rMS-RPBEl run on MgPb2Se3 (magnesium lead selenide) (space group No. 164) (remark: doubtful: it includes the strain energy of another functional's geometry) finished: E_f = -0.7 eV/atom